{"compound": "underdense amorphous InGaZnO4 of density 5.53 g/cm³", "system": "Ga atom (bonded to 4 O at 1.80 to 1.90 Å) (the lower in coupling of 2 such), undefected host, quenched structure no. 1", "method": "DFT-r2SCAN", "remark": "such values missed their lab check; a learned potential made the glass", "⁷¹Ga quadrupolar coupling constant C_Q [MHz]": -22.5, "quadrupole asymmetry parameter η": 0.52}
{"compound": "amorphous Ga2O3", "system": "Ga atom (bonded to 4 O; 2.46 Å from the defect) at interstitial H (charge +1; as a hydroxyl; nearest metals Ga at 2.4 Å, Ga at 2.5 Å, Ga at 2.8 Å, Ga at 3.3 Å and Ga at 3.3 Å)", "method": "HSE06 on r2SCAN geometries", "remark": "such values missed their lab check; a learned potential made the glass; includes a lasting rearrangement of the glass", "⁷¹Ga quadrupolar coupling constant C_Q [MHz]": -28.7}